First-principles data

Formula, Space group, Case, Functional, Remark, Result
IrSi, Pnma, "vacancy-mediated vanadium diffusion, at an Ir lattice site with a paired Ir vacancy, cell axes ordered b < a < c", r²SCAN, not checked against measurements; an upper bound; activation energies built on it missed their lab check, "migration barrier within the (011) plane 3.20 eV; upper-bound activation energy for migration in three dimensions 3.24 eV; highest saddle-point energy for solute jumps, relative to the most stable solute–vacancy pair 3.03 eV"
H interstitial in an amorphous In-Si mixed oxide (In:Si = 14:1 by moles of metal), -, "152-atom cell, configuration 3", r²SCAN, "a learned potential made the glass; the activation energy is too high, to judge by measurements on In-Ga-Zn oxides", "long-range migration barrier from the lowest-energy site, charge state +1 1.31 eV"
MgAl2O4, Fd-3m, "spinel structure, in tension along [111], other stresses relaxed", PBEsol, -, true axial stress σt under 15% tensile strain 41.8 GPa; true axial stress σt under 17.5% tensile strain 43.2 GPa; true axial stress σt under 20% tensile strain 43.0 GPa; true axial stress σt under 22.5% tensile strain 41.8 GPa
RhCl(PF3)2* → Rh(PF3)2* + Cl* on Rh(211) precovered with 7.9 O/nm², -, 1.78 nm² surface supercell, rev-vdW-DF2, "this method missed its lab check on clean surfaces' barriers; the barrier may be far too high, as the path may not begin at the reactant's lowest pose; the saddle has no imaginary mode on a rigid slab; the layer rearranges into a higher form than its reference, and a lower one may exist; the clean surface's value is doubtful", "transition-state destabilisation relative to the clean surface, both energies referenced to the gas (positive = less stable) 2.12 eV"
monoclinic HfO2, P21/c, "In on Hf's site next to Lu on Hf's site, charge -1, spin 1/2, about C1 symmetry, nucleus: O with 1 Hf at 2.10 Å, 1 Lu at 2.23 Å and 1 In at 2.28 Å, with the most spin", HSE06, this charge is never the stable one, local p-channel spin population (PAW-sphere projection) 0.667 electrons
"Ge(100)-(2×1) passivated with one H per dimer atom, in which 0.8 H/nm² have been swapped for Cl", -, surface unit cell of 1.28 nm², r²SCAN+rVV10, -, broken back-bond count per simulation cell 0
amorphous Ga-Zn oxide (Ga:Zn = 1:1), -, "O atom (bonded to 2 Ga and 2 Zn; 2.51 Å from the defect) at interstitial H (charge -1; as H on metal; nearest metals Ga at 1.6 Å, Zn at 2.2 Å, Ga at 2.5 Å, Zn at 2.9 Å and Zn at 3.0 Å)", LAK on r²SCAN geometries, such values missed their lab check; a learned potential made the glass; usually not the lowest form at this charge, ¹⁷O quadrupole coupling C_Q (eQV_zz/h) -2.36 MHz
(0001) surface of AlN with three fluorine atoms for every four outermost aluminum atoms, -, "surface Al atom (bonded to F and 3 N; 1.7 Å below the adsorbate-free surface's top heavy atom) beside intact adsorbed acetic acid, adsorption density 1.00 nm⁻²", r²SCAN ΔSCF on r²SCAN+rVV10 geometries, "its lab check passed, but had no case like this; the slab has an unscreened polarization field; the slab's own field lowers the top's lines by roughly 0.55 eV against the substrate's; a bond of the surface opens", XPS chemical shift of Al 2p3/2 from the substrate component -0.30 eV; initial-state contribution to the substrate-referenced aluminum 2p3/2 binding-energy shift -0.73 eV
VN, P-6m2, "Pd substitutional on N (Pd_N), rich limits from the elemental reference phases or the onset of spontaneous vacancy formation, neglecting secondary compound phases", PBEsol on r²SCAN geometries, not checked against measurements, "solution energy of Pd under V-rich conditions, relative to bulk Pd 7.24 eV; solution energy of Pd under N-rich conditions, relative to bulk Pd 10.00 eV"
ordered Hf0.5Zr0.5O2, Pc, "complex formed by an interstitial H atom and an Y substitutional on Zr (H_i–Y_Zr), polar orthorhombic phase, Hf and Zr in alternate (001) planes, charge +1, spin 1/2, about C1 symmetry, nucleus: O with 2 Hf at 2.08 to 2.13 Å, 1 Zr at 2.21 Å and 1 Y at 3.02 Å, 2.72 Å from the atom with the most spin", DD-PBE0 on HSE06 geometries, "a lower, rearranged state exists", isotropic ¹⁷O hyperfine constant A_iso -7.21 MHz; anisotropic ¹⁷O hyperfine coupling constant b (A∥ = a + 2b) -8.38 MHz; oxygen-17 quadrupole coupling constant (QCC) 0.77 MHz; spin density integrated over the atom's Voronoi cell 0.048 electrons
"In-Ga-Zn oxide (amorphous, 10:1:1 metal atomic ratio)", -, "Ga atom (bonded to 5 O; 3.27 Å from the defect) at an O vacancy with one H 2.6 Å away (charge -1; as H on metal; the missing O was bonded to 3 In; the metals nearest to the vacant site are In at 1.9 Å, In at 2.2 Å, In at 2.3 Å, In at 2.9 Å and Zn at 3.2 Å)", LAK on r²SCAN geometries, "such values missed their lab check; a learned potential made the glass; it may ionize in a larger cell; metals trap two of the electrons, and in HSE06 such forms are almost never as stable as charge +1", C_Q(⁷¹Ga) -21.3 MHz
SiO2, P3121, "cleavage on the (01-12) plane, α-quartz structure, cut between atomic planes 0.23 Å apart, with O outermost on one side and Si on the other", r²SCAN+rVV10 on r²SCAN geometries, "not checked against measurements; a lower magnetic state may have been missed; may depend on the slab's thickness; the slab may have begun to change phase, so it may depend on the thickness; the clean faces are a reconstruction, which may need heat to form; the indices depend on the axes' setting, which may be turned 180° about c from the usual one", relaxed work of separation W_sep in the 1×1 surface cell (both surfaces combined) 2.81 J m⁻²
pristine (001) facet of C54-type TiSi2, -, "N atom (in C6H18HfN3; bonded to 2 C and Hf) of reacted HfCp(NMe2)3 (split into C6H18HfN3 (on Si and Ti) and C5H5 (on Ti)), adsorption density 0.64 nm⁻²", r²SCAN+rVV10, "the thin slab distorts; the surface is metastable, as it has a lower form; other products may be lower", minimum bond distance r_min(N–C) 1.44 angstrom; maximum N–C bond length 1.45 angstrom; d_N-Hf 2.06 angstrom; height h above the top non-H atom of the adsorbate-free slab 4.3 angstrom
amorphous indium zinc oxide with an atomic In:Zn ratio of 1:5, -, "In atom (bonded to 4 O at 1.98 to 2.14 Å), quenched, defect-free, sample ID 5", HSE06 on r²SCAN geometries, "such values missed their lab check, which had only other elements; a learned potential made the glass; the sign means little, as η is near 1", ¹¹⁵In quadrupolar coupling constant C_Q -312 MHz
cubic Y2O3, Ia-3, "Co on Y's site, charge +2, spin 3, on the Y site with 6 O at a mean 2.28 Å, about C1 symmetry, nucleus: Co with 4 O at 1.83 to 1.85 Å, part of the defect and with the most spin", PBEsol on HSE06 geometries, "a lower, rearranged state exists", spin density integrated over the atom's Voronoi cell 3.080 electrons
amorphous Ga-Zn oxide (Ga:Zn = 2:1), -, "Ga atom (bonded to 4 O at 1.82 to 1.91 Å), defect-free, quenched sample 7", HSE06 on r²SCAN geometries, such values missed their lab check; a learned potential made the glass, C_Q(⁷¹Ga) 20.5 MHz
an O vacancy holding one H in amorphous In-W oxide (In:W = 14:1), -, mean over sites, HISS, a learned potential made the glass; not checked against measurements; only 6 of 12 sites gave a value; in r2SCAN it would probably ionise first at most sites, "lowest activation energy for one-step transfer of H from metal to oxygen forming OH, charge +1 1.58 eV"
Nb2N, P-31m, interstitial Na (Na_i) diffusion, RPBE on r²SCAN geometries, not checked against measurements, migration barrier within the (001) plane 0.50 eV; migration barrier in all three dimensions 1.05 eV; dissolution energy of Na at the rate-limiting saddle point (reference: bulk sodium) 8.30 eV
H-terminated Si(001)-(2×1), -, "reaction GeH3SiH3(g) + H* → SiH3* + GeH4(g) (exchange with a surface group; the molecule's Si atom gives one of its own H atoms to the leaving group, and takes the surface's) at a surface Ge atom next to Si, 2.36 nm² surface cell", rev-vdW-DF2//r²SCAN+rVV10, not checked against measurements, intrinsic activation energy (adsorbed state to transition state) 1.83 eV; ETS relative to the separated reactants 1.45 eV; transition-state energy relative to the adsorbed products 1.90 eV; overall energy barrier including desorption (largest rise from any state to a subsequent one) 1.83 eV
ZrSiO4, I41/amd, Mo on Zr's site, r²SCAN with HSE06 band edges, such peaks were too low in GaN, photoluminescence peak energy for radiative recombination of a conduction-band electron with the defect in charge state +1 1.86 eV
Si–N bond scission by NH4⁺/HF2⁻ in water for the Si(OH)3-NHSi(OH)3 cluster model of silicon nitride, -, associative route in 1 M pre-associated etchant with 3 extra explicit solvent waters, r²SCAN-D4/SMD//B3LYP-D4, this method missed its lab check; the change with temperature is unreliable; ωB97M-V's Si-N barriers are far below those from measured etch rates, base-10 logarithm of the per-bond Eyring rate in s⁻¹ at 80 °C and a pre-associated etchant concentration of 1 mol L⁻¹ 5.3
surface reaction Al(Me-amd)(C2H5)2* ⟶ Al(C2H5)2* + Me-amd* on an Al-terminated Ni2Al3(10-11) slab, -, "Me-amd: N,N'-dimethylacetamidinate", rev-vdW-DF2, this method puts whole depositions too far uphill, reaction energy with each species adsorbed separately -0.20 eV
the reaction Al(CH3)2Cl* → Al(CH3)2* + Cl* on Al-terminated Al3Ta(110) precovered with 8.6 C per nm², -, 1.4 nm² cell, optB88-vdW//rev-vdW-DF2, "this method puts whole depositions too far uphill; the surface itself rearranges; an adsorbed state may be short-lived; it may split as it lands; the layer rearranges into a higher form than its reference, and a lower one may exist; the layer rearranges into a lower form than its reference; the layer has a lower arrangement that the search missed; may include a further rebuilding of the surface", reaction energy with each species adsorbed separately -0.57 eV
(001) SnF4, -, "reaction Sn(acnac)* + 3 F* → Sn vacancy + SnF3(acnac)(g) (acnac = 4-iminopent-2-en-2-olate) at a top Sn atom (originally bonded to 6 F), surface unit cell of 1.65 nm²", rev-vdW-DF2//r²SCAN+rVV10, not checked against measurements, energy required for desorption of the etch product 3.50 eV
"initially bare cubic TaN(100), then modified (added F: 2.6 per nm²)", -, "recoil ejection of F from the surface, kick along the outward normal to the F atom, which has 1 F-Ta bond to the surface and is outermost, 0.77 nm² cell at 0 K", r²SCAN molecular dynamics, not checked against measurements; the fragment may still share charge with the slab where its flight was stopped, critical recoil energy 6.10 eV; recoil threshold energy normalised by the frozen-atom removal energy 0.99
"In-Ga-Zn oxide (amorphous, 1:4:1 metal atomic ratio)", -, "H atom (of a hydroxyl; nearest O at 0.966 and 2.23 Å; its O has Zn at 2.01 Å (which has 4 O), Ga at 2.01 Å (5 O)) at interstitial H (charge +1; as a hydroxyl; nearest metals Ga at 2.4 Å, Ga at 2.4 Å, Zn at 2.4 Å, Ga at 2.8 Å and Zn at 3.1 Å)", r²SCAN, "such values missed their lab check, which had only other elements; a learned potential made the glass", ²H QCC (C_Q) 0.304 MHz; EFG asymmetry parameter η 0.04
bixbyite Dy2O3, -, "Zr substitutional on Dy (Zr_Dy), Wyckoff 8a site with 6 O neighbours, mean distance 2.28 Å, under the most favourable growth conditions, Δμ_Zr = -0.18 eV and Δμ_Dy = -1.01 eV relative to the elemental phases", r²SCAN with HSE06 band edges + a polaron self-interaction correction, the guest's 4f shell is frozen; not checked against measurements, E_form at the VBM (q = 0) 0.31 eV
amorphous gallium zinc oxide with an atomic Ga:Zn ratio of 1:2, -, "O atom (bonded to 1 Ga and 3 Zn at 1.91 to 2.09 Å), quenched, defect-free, sample ID 3", r²SCAN, such values missed their lab check; a learned potential made the glass, ¹⁷O quadrupole coupling C_Q (eQV_zz/h) -3.86 MHz; EFG asymmetry parameter η 0.77
Mo(N(CH3)2)4* → Mo(CH3NCH2)(N(CH3)2)3* + H* over Mo(110) at 5.7 preadsorbed CH3 per nm², -, 1.75 nm² surface supercell, RPBE//rev-vdW-DF2, "the reactant is unbound in this method, so this means little", activation barrier relative to the adsorbed reactant 0.40 eV
wurtzite ZnO, P63mc, "complex formed by a Mg substitutional on Zn and a Cu substitutional on Zn (Mg_Zn–Cu_Zn), charge +1, spin 1, about C1 symmetry, nucleus: O with 1 Cu at 1.90 Å and 3 Zn at 2.04 to 2.05 Å, 1.9 Å from the atom with the most spin", PBEsol on HSE06 geometries, -, isotropic ¹⁷O hyperfine constant A_iso -14.3 MHz; anisotropic ¹⁷O hyperfine coupling constant b (A∥ = a + 2b) -13.2 MHz; oxygen-17 quadrupole coupling constant (QCC) -3.17 MHz; spin density integrated over the atom's Voronoi cell 0.204 electrons
(0001)-oriented hexagonal La2O3 with a hydroxylated surface carrying 10.0 OH sites per nm², -, "surface O atom (bonded to 2 H and La; donating an H bond to O; 0.7 Å above the adsorbate-free surface's top heavy atom) beside reacted SiHCl3 (split into Cl2HSi (on O) and Cl (on La)), adsorption density 0.83 nm⁻²", PBEsol ΔSCF on r²SCAN+rVV10 geometries, "its lab check passed, but had no case like this; one of several forms of this termination; the surface is metastable, as it has a lower form; other products may be lower; a little less sure, as it converged slowly", "O 1s binding energy (referenced to the vacuum level of the adsorbate-free surface, calibrated to one measured line) 536.04 eV"
h-BN, P63/mmc, interstitial Cu atom (Cu_i), r²SCAN+rVV10, -, "nearest-neighbour Cu–B distance, charge state -1 2.14 angstrom"